crystal & symmetry & case & theory & remark & result \\
\hline
tetragonal ordered K$_{0.75}$Rb$_{0.25}$LiTe & I4mm & - & HSE06 & doubtful & directionally averaged hole effective mass (harmonic mean) 0.663 m_0 \\
monoclinic InRhBr$_6$ & C2 & two-dimensional structure, 2 layers & r2SCAN+D3(BJ) & doubtful & directionally averaged hole effective mass (harmonic mean) 2.822 m_0 \\
monoclinic Cu$_2$ZnSiO$_4$ & C2/m & - & PBEsol & doubtful & directionally averaged hole effective mass (harmonic mean) 2.066 m_0 \\
Rb2LiCoCl6 & P-3m1 & - & r²SCAN & doubtful & directionally averaged hole effective mass (harmonic mean) 4.628 m_0 \\
monoclinic Rb$_2$K$_2$AuBr$_2$Cl & P2/m & - & PBEsol & doubtful & directionally averaged hole effective mass (harmonic mean) 1.798 m_0 \\
HfSnS4 & Imma & - & optB88-vdW & doubtful: the gap is so narrow that the bands may be inverted & directionally averaged hole effective mass (harmonic mean) 0.696 m_0 \\
orthorhombic MgN$_6$ & Fddd & - & HLE16 & doubtful & directionally averaged hole effective mass (harmonic mean) 4.876 m_0 \\
monoclinic TaNbO$_5$ & Cm & - & PBEsol & - & directionally averaged hole effective mass (harmonic mean) 1.218 m_0; isotropic shear modulus μ (Hill approximation) 23.58 GPa; Hill Young's modulus E$_H$ 63.01 GPa; mixing energy relative to Nb$_2$O$_5$ and Ta$_2$O$_5$ in the C2/m structure 1.681 meV atom⁻¹; Poisson's ratio ν$_H$ in the Hill approximation 0.336; aggregate compressional wave velocity V$_P$ 4.490 km/s \\
orthorhombic Ag$_2$AlF$_5$ & Immm & - & SOGGA & - & directionally averaged hole effective mass (harmonic mean) 5.332 m_0 \\
LaYCu2S2Te2 & Pc & - & vdW-DF3-opt1 & - & directionally averaged hole effective mass (harmonic mean) 0.330 m_0; mixing energy relative to YCuSTe and LaCuSTe in the P21/c structure 6.697 meV atom⁻¹ \\
trigonal ordered Pb$_2$CdSe$_{2.5}$Te$_{0.5}$ & P-3m1 & - & optB88-vdW & - & directionally averaged hole effective mass (harmonic mean) 0.222 m_0; isotropic shear modulus μ (Hill approximation) 23.19 GPa; Hill Young's modulus E$_H$ 59.90 GPa; elastic stiffness constant C$_{11}$ 75.86 GPa; elastic stiffness constant C$_{12}$ 32.53 GPa \\
trigonal BSe & P-3m1 & - & EV93 & - & directionally averaged hole effective mass (harmonic mean) 0.679 m_0 \\
rhombohedral CoRh$_3$Te$_4$Br$_4$ & R3m & - & r2SCAN+rVV10 & doubtful & directionally averaged hole effective mass (harmonic mean) 1.780 m_0 \\
rhombohedral ZnIn$_4$P$_4$S & R3m & - & r²SCAN & - & directionally averaged hole effective mass (harmonic mean) 0.228 m_0 \\
tetragonal Na$_5$AsO$_4$Te & P4/nmm & - & TASK & doubtful & directionally averaged hole effective mass (harmonic mean) 2.411 m_0 \\
BeAg2SiSe4 & I-4 & - & WC & doubtful & directionally averaged hole effective mass (harmonic mean) 0.769 m_0 \\
monoclinic ZrTeS$_4$ & P2/m & two-dimensional structure, 1 layer & r2SCAN+rVV10 & doubtful & directionally averaged hole effective mass (harmonic mean) 0.312 m_0 \\
tetragonal Al$_2$S$_2$Te & I4$_1$md & - & WC & - & directionally averaged hole effective mass (harmonic mean) 1.639 m_0 \\
triclinic ordered ZrIBr$_{0.5}$Cl$_{0.5}$ & P1 & - & r2SCAN+D3(BJ) & - & directionally averaged hole effective mass (harmonic mean) 1.068 m_0; isotropic shear modulus μ (Hill approximation) 15.57 GPa; Hill Young's modulus E$_H$ 38.58 GPa; mixing energy relative to ZrICl and ZrIBr in the Cm structure 1.849 meV atom⁻¹; Poisson's ratio ν$_H$ in the Hill approximation 0.239 \\
orthorhombic Bi$_2$S$_2$Se & Immm & - & TM & - & directionally averaged hole effective mass (harmonic mean) 0.255 m_0 \\
monoclinic ordered SrSnSe$_{0.5}$S$_{1.5}$ & Cm & - & r2SCAN-L & - & directionally averaged hole effective mass (harmonic mean) 0.139 m_0 \\
monoclinic ScCuSSe & C2/m & - & vdW-DF3-opt1 & - & directionally averaged hole effective mass (harmonic mean) 0.345 m_0 \\
tetragonal ZnAl$_2$SiAs$_4$ & I-42m & - & TASK & - & directionally averaged hole effective mass (harmonic mean) 0.319 m_0 \\
monoclinic CaSn$_2$Br$_6$ & C2/m & two-dimensional structure, 2 layers & r2SCAN-L & doubtful & directionally averaged hole effective mass (harmonic mean) 1.976 m_0 \\